Task: estimate the RPBE on rescaled r2SCAN geometries result for cleavage through a sheet of Se on Ru sites in the (0001) plane of Ru [P6$_{3}$/mmc, hexagonal] (3.95 Se atoms/nm² (1 per 4 primitive surface cells), charge-neutral supercell, cleaved between atomic layers 2.13 Å apart) (remark: the same calculation in r2SCAN missed its lab check).
Answer: change in relaxed cleavage energy per selenium atom (energy of segregation from the crystal to the cleaved surface, negative means embrittlement) -2.71 eV and relative change in relaxed W$_{sep}$ vs. the pure crystal -34.5 %